Sr3Fe2MoO9 [C2/m]; r2SCAN+U; net magnetic moment μ: 0.0 μB/atom
zirconium arsenide (Zr₂As) [No. 129]; r2SCAN+rVV10; net magnetic moment μ: 0.0 μB/atom
zirconium tantalum carbide (ZrTa₂C₃) [No. 12]; DFT (PBEsol); net magnetic moment μ: 0.0 μB/atom
rubidium calcium bromide (Rb₃Ca₂Br₇) [No. 139]; r2SCAN+rVV10; net magnetic moment μ: 0.0 μB/atom
GaBe₂PN₄ [No. 62]; r2SCAN meta-GGA; net magnetic moment μ: 0.0 μB/atom
YInHfS4 [Cmcm]; r2SCAN meta-GGA; net magnetic moment μ: 0.0 μB/atom
protactinium phosphide (Pa₃P₄) [No. 220]; r2SCAN meta-GGA; net magnetic moment μ: 0.0 μB/atom
GeOF₂ [No. 62]; r2SCAN+rVV10; net magnetic moment μ: 0.0 μB/atom
CaSO₄ (calcium sulfate) [No. 180]; r2SCAN+rVV10; net magnetic moment μ: 0.0 μB/atom
Nb₄Ti₂N₃Cl₆ [No. 12]; r2SCAN+D4; net magnetic moment μ: 0.0 μB/atom
GeSiO₄ [No. 15]; HSEsol; net magnetic moment μ: 0.0 μB/atom
gallium chromium sulfide (GaCrS₃) [No. 158]; r2SCAN+rVV10 (remark: the magnetic order is undecided); net magnetic moment μ: 0.6 μB/atom